When ZnSnO2 (P21/m) is calculated with DFT-PBEsol, the average volume per atom is 14.9 Å3/atom.